{"formula": "trigonal selenium", "sg": "P3_121, no. 152", "lab value": "band gap = 1.74 eV (hexagonal, 300 K)", "xc": "HSE06@PBE", "calculated largest eigenvalue gap in the neighborhood of the Fermi level [eV]": 0.815, "calculated energy gap between occupied and unoccupied states [eV]": 0.815}